DFT results

tetragonal RhCu₈ [#139] | r²SCAN, quasi-harmonic to first order | thermodynamic Gruneisen parameter γ_th at T = 300 K from the r2SCAN meta-GGA: 2.09 | isochoric temperature derivative of pressure at 300 K from r2SCAN: 6.99 MPa/K